First-principles data

With HSE06, we obtain for Si on N's site next to a vacancy of N in beta-Si3N4 (P63/m) (charge +1, spin 1/2, on the N site with 3 Si at a mean 1.73 Å and the N site with 3 Si at a mean 1.74 Å, about C1 symmetry, nucleus: N with 3 Si at 1.74 to 1.79 Å, 4.32 Å from the atom with the most spin) a ¹⁴N A-tensor eigenvalue of smallest magnitude of 18.5 MHz, a ¹⁴N A-tensor eigenvalue of intermediate magnitude of 18.8 MHz, a ¹⁴N HFC tensor principal value of greatest magnitude of 25.0 MHz and a core-polarization contribution to the ¹⁴N isotropic hyperfine coupling constant of -1.51 MHz.